DFT results

Formula & System & Method & Remark & Decadic logarithm of the kinetic prefactor in s⁻¹ with the zero-point vibrational term at 25 °C & Base-10 logarithm of the unimolecular rate constant in s⁻¹ for reaction of the pre-reactive complex at 400 °C & log10 of the rate in s⁻¹, normalized per bond, at the equilibrium gas loading for 1 bar and 400 °C & Decadic logarithm of the kinetic prefactor in s⁻¹ with the zero-point vibrational term at 400 °C & Base-10 logarithm of the unimolecular rate constant in s⁻¹ for reaction of the pre-reactive complex at 900 °C & log10 of the rate in s⁻¹, normalized per bond, at the equilibrium gas loading for 1 bar and 900 °C \\
\hline
porous organosilicate glass (SiCOH) with a CH3:Si ratio of 2:3 (Si$_{27}$C$_{18}$O$_{45}$H$_{54}$ model) & reaction Si-O + CH3OH → Si-OCH3 + H-O of one molecule with one Si-O bond, at a typical Si–O–Si linkage of 150°, breaking bond 1.62 Å, target Si bonded to 3 O and 1 C, leaving O to 2 Si & transition-state theory on r2SCAN+rVV10 & not checked against measurements; the glass is a bond-switching model; no tunnelling or back reaction & 12.9 & -0.3 & -4.5 & 12.0 & 4.7 & -0.3 \\